First-principles data

We ran M08-HX on tellurium substituting for tungsten in tetragonal O₃W (No. 130) (1 out of 8) and found that its theoretical widest band gap in the vicinity of the Fermi level is 5.115 eV and its theoretical gap between the highest occupied and lowest unoccupied levels is 5.115 eV. In experiments on undoped O3W (phase not stated), the band gap is 2.8 eV (indirect, approximate).

We ran PBEsol on the (100) SnV₅ surface (No. 65) (8.7 Å thin film) and found that its near-Fermi-level density of states (DOS, window half-width ≈ 0.2 eV) is 1.136 states/eV per atom.